Formula  Space group  Functional  Formation energy [eV atom⁻¹]
TiFeSi  P-62m  PBE  -0.7
Pb(OH)3  P1  r²SCAN  -1.1
NbMnSb  F-43m  PBE  -0.1
HgIBr  C2/m  r2SCAN+rVV10  -0.4
CuSi2O5  Imma  r²SCAN  -2.4
AgIn5Po8  P-42m  r2SCAN+rVV10  -0.2
RbLuO2  R-3m  r²SCAN  -2.9
Ce2Mn9Al8  R-3m  r²SCAN  -0.3